When B substituting for C (next to 1 Si) in Pt2Si3C3Sn2 (P3m1) (1 in 12) is calculated with DFT (PBEsol), the ΔE_sub is 0.38 eV.
When the Hf_Zr defect in zirconium trichloride (P63/mcm) (sublattice concentration 1/6) is calculated with DFT-LDA (remark: doubtful: it includes the strain energy of another functional's geometry), the ΔE_sub is 0.21 eV.
We ran DFT (PBE) on Bi substituting for Sn in Cu2ZnSnSe4 (I-42m) (1 in 4) and found that its ΔE_sub is 0.79 eV.
We ran DFT (PBEsol) on the Zn_Cu defect in Au-Cu compound Au3Cu (Pm-3m) (sublattice concentration 1/8) and found that its ΔE_sub is -0.45 eV.
We ran DFT (PBE) on the Ti_Ga defect in Cu2ScGaO4 (copper scandium gallium oxide) (P-3m1) (sublattice concentration 1/4) and found that its ΔE_sub is -2.25 eV.
When the Cl_Se defect (site 1 of 2) in Na2Ga2Se3 (sodium gallium selenide) (C2/m) (sublattice concentration 1/12) is calculated with DFT (PBE), the ΔE_sub is 0.38 eV.
We ran PET-OMAD-S (machine-learned potential) on Ga substituting for Si (next to 2 Ge, 1 Ni and 5 Pt) in Pt3NiGeSi3 (Pm) (1 in 12) and found that its ΔE_sub is -0.07 eV.
We ran PBE+D3(BJ) on the Fe_Zn defect in zinc indium sulfide (P63mc) (sublattice concentration 1/6) and found that its ΔE_sub is 1.03 eV.
When the As_Se defect in TaWS3Se (P3m1) (sublattice concentration 1/4) is calculated with DFT (PBE) (remark: doubtful: it includes the strain energy of another functional's geometry), the ΔE_sub is 1.60 eV.
We ran DFT (PBEsol) on S substituting for Se in Rh3Pb2Se2 (R-3m) (1 in 8) and found that its ΔE_sub is -0.32 eV.
When the W_Zr defect in rocksalt zirconium carbide (Fm-3m) (sublattice concentration 1/16) is calculated with DFT (r2SCAN), the ΔE_sub is 1.94 eV.
We ran MS2 on the C_N defect (site 2 of 3) in HfZr4N5 (hafnium zirconium nitride) (C2/m) (sublattice concentration 1/15) (remark: doubtful: it includes the strain energy of another functional's geometry) and found that its ΔE_sub is 1.59 eV.